{"formula": "W2N", "sg": "I4_1/amd", "case": "unsupported 1.13-nm-thick nanosheet with (101) faces, made, 18 atomic planes, top and bottom surfaces W-terminated, each truncated 0.94 Å outside the adjacent N/W plane, at 300 K with current in the [010] direction", "xc": "PBEsol on rescaled r2SCAN geometries", "remark": "not checked against measurements; functionals differ widely on its moments", "Sharvin conductance per width GSh/W at a Fermi-level offset of -0.2 eV [G₀/nm]": 6.74, "Sharvin conductance per width GSh/W at a Fermi-level offset of -0.1 eV [G₀/nm]": 6.08, "Sharvin conductance per width GSh/W at a Fermi-level offset of +0.1 eV [G₀/nm]": 7.11, "Sharvin conductance per width GSh/W at a Fermi-level offset of +0.2 eV [G₀/nm]": 6.02}
{"formula": "Pt2Si", "sg": "I4/mmm", "case": "free-standing 1.65 nm thick (101) film, 15 atomic layers, both faces Pt-terminated and cut 0.82 Å above the next Si layer, 300 K, current along [010]", "xc": "PBEsol on rescaled r2SCAN geometries", "remark": "not checked against measurements", "Sharvin conductance per width GSh/W at a Fermi-level offset of -0.2 eV [G₀/nm]": 9.78, "Sharvin conductance per width GSh/W at a Fermi-level offset of -0.1 eV [G₀/nm]": 9.71, "Sharvin conductance per width GSh/W at a Fermi-level offset of +0.1 eV [G₀/nm]": 9.44, "Sharvin conductance per width GSh/W at a Fermi-level offset of +0.2 eV [G₀/nm]": 9.51}
{"formula": "Ta2N", "sg": "P-3m1", "case": "unsupported 1.17-nm-thick nanosheet with (01-11) faces, made, atomic layers: 15, termination: Ta on N (both faces), unrelaxed first interlayer spacing: 0.18 Å, temperature: 300 K, current direction: [2-1-10]", "xc": "DFT (r2SCAN)", "remark": "not checked against measurements", "conductance per unit width in the ballistic limit [G₀/nm]": 10.3, "ballistic Landauer conductance per cross-sectional area G/A [×10¹⁵ S/m²]": 0.680, "per-area ballistic conductance ratio (G/A)/(G/A)_bulk": 0.966, "conductivity relative to bulk at the same constant relaxation time": 0.673}
{"formula": "Al3Ir", "sg": "P63/mmc", "case": "free-standing 1.2 nm thick (10-10) film, 10 atomic layers, both faces Al-terminated, 300 K, current along [1-210]", "xc": "DFT (r2SCAN)", "remark": "not checked against measurements; partly reconstructed from the ideal cut", "conductance per unit width in the ballistic limit [G₀/nm]": 5.09, "ballistic Landauer conductance per cross-sectional area G/A [×10¹⁵ S/m²]": 0.328, "per-area ballistic conductance ratio (G/A)/(G/A)_bulk": 1.40, "conductivity relative to bulk at the same constant relaxation time": 1.30}
{"formula": "RhSi", "sg": "Pnma", "case": "unsupported 0.46-nm-thick nanosheet with (010) faces, made, number of atomic layers: 3, T: 300 K, transport axis: [100]", "xc": "PBEsol + non-self-consistent spin-orbit coupling on rescaled r2SCAN geometries", "remark": "not checked against measurements; functionals differ widely on its moments; run without spin, though it may be magnetic", "conductance per unit width in the ballistic limit [G₀/nm]": 2.73, "ballistic Landauer conductance per cross-sectional area G/A [×10¹⁵ S/m²]": 0.458, "per-area ballistic conductance ratio (G/A)/(G/A)_bulk": 3.89, "conductivity relative to bulk at the same constant relaxation time": 5.21}
{"formula": "AuAl2", "sg": "Fm-3m", "case": "free-standing 1.7 nm thick (100) film, 11 atomic layers, both faces Al-terminated, 300 K, current along [001]", "xc": "RPBE on rescaled r2SCAN geometries", "remark": "not checked against measurements", "Sharvin conductance per width GSh/W at a Fermi-level offset of -0.2 eV [G₀/nm]": 18.1, "Sharvin conductance per width GSh/W at a Fermi-level offset of -0.1 eV [G₀/nm]": 18.4, "Sharvin conductance per width GSh/W at a Fermi-level offset of +0.1 eV [G₀/nm]": 16.7, "Sharvin conductance per width GSh/W at a Fermi-level offset of +0.2 eV [G₀/nm]": 16.2}
{"formula": "WC", "sg": "P-6m2", "case": "free-standing 0.71 nm thick (0001) film, 5 atomic layers, both faces W-terminated, with 6.8 H atoms/nm² adsorbed in an ordered layer on the top face, 300 K, current along [1-100]", "xc": "RPBE on rescaled r2SCAN geometries", "remark": "not checked against measurements", "conductance per unit width in the ballistic limit [G₀/nm]": 6.18, "ballistic Landauer conductance per cross-sectional area G/A [×10¹⁵ S/m²]": 0.670, "per-area ballistic conductance ratio (G/A)/(G/A)_bulk": 2.44, "conductivity relative to bulk at the same constant relaxation time": 1.90, "ballistic conductance ratio G/G_clean (same crystallographic direction)": 1.20}
{"formula": "Al3Ru2", "sg": "I4/mmm", "case": "unsupported 0.66-nm-thick nanosheet with (101) faces, made, atomic layers: 11, termination: Al on both faces, as-cut spacing to next Al layer: 0.58 Å, temperature: 300 K, transport direction: [1-1-1]", "xc": "PBEsol on rescaled r2SCAN geometries", "remark": "not checked against measurements", "Sharvin conductance per width GSh/W at a Fermi-level offset of -0.2 eV [G₀/nm]": 3.80, "Sharvin conductance per width GSh/W at a Fermi-level offset of -0.1 eV [G₀/nm]": 3.58, "Sharvin conductance per width GSh/W at a Fermi-level offset of +0.1 eV [G₀/nm]": 3.07, "Sharvin conductance per width GSh/W at a Fermi-level offset of +0.2 eV [G₀/nm]": 2.78}
{"formula": "Os2Al3", "sg": "I4/mmm", "case": "free-standing 2.2 nm thick (110) film, 10 atomic layers, 300 K, current along [1-1-1]", "xc": "DFT (r2SCAN)", "remark": "not checked against measurements", "conductance per unit width in the ballistic limit [G₀/nm]": 8.67, "ballistic Landauer conductance per cross-sectional area G/A [×10¹⁵ S/m²]": 0.306, "per-area ballistic conductance ratio (G/A)/(G/A)_bulk": 1.02, "conductivity relative to bulk at the same constant relaxation time": 0.671}
{"formula": "NiSi", "sg": "Pnma", "case": "free-standing 1.28 nm thick (100) film, 20 atomic layers, both faces Si-terminated and cut 0.87 Å above the next Ni layer, with 5.4 N atoms/nm² adsorbed in an ordered layer on the top face, 300 K, current along [001]", "xc": "RPBE on rescaled r2SCAN geometries", "remark": "not checked against measurements; partly reconstructed from the ideal cut; functionals differ widely on its moments", "Sharvin conductance per width GSh/W at a Fermi-level offset of -0.2 eV [G₀/nm]": 3.95, "Sharvin conductance per width GSh/W at a Fermi-level offset of -0.1 eV [G₀/nm]": 4.58, "Sharvin conductance per width GSh/W at a Fermi-level offset of +0.1 eV [G₀/nm]": 5.54, "Sharvin conductance per width GSh/W at a Fermi-level offset of +0.2 eV [G₀/nm]": 5.47}
{"formula": "TaC", "sg": "Fm-3m", "case": "unsupported 1.74-nm-thick nanosheet with (110) faces, made, number of atomic layers: 11, T: 300 K, transport axis: [1-10]", "xc": "PBEsol on rescaled r2SCAN geometries", "remark": "not checked against measurements", "Sharvin conductance per width GSh/W at a Fermi-level offset of -0.2 eV [G₀/nm]": 15.7, "Sharvin conductance per width GSh/W at a Fermi-level offset of -0.1 eV [G₀/nm]": 15.4, "Sharvin conductance per width GSh/W at a Fermi-level offset of +0.1 eV [G₀/nm]": 15.5, "Sharvin conductance per width GSh/W at a Fermi-level offset of +0.2 eV [G₀/nm]": 14.8}
{"formula": "Os", "sg": "P6_3/mmc", "case": "unsupported 0.65-nm-thick nanosheet with (0001) faces, made, 3 atomic planes, ordered array of 7.7 O adatoms per nm² on the upper surface, at 300 K, current flow in the [1-100] direction", "xc": "PBEsol on rescaled r2SCAN geometries", "remark": "not checked against measurements", "conductance per unit width in the ballistic limit [G₀/nm]": 9.26, "ballistic Landauer conductance per cross-sectional area G/A [×10¹⁵ S/m²]": 1.11, "per-area ballistic conductance ratio (G/A)/(G/A)_bulk": 0.978, "conductivity relative to bulk at the same constant relaxation time": 0.667, "ballistic conductance ratio G/G_clean (same crystallographic direction)": 0.753}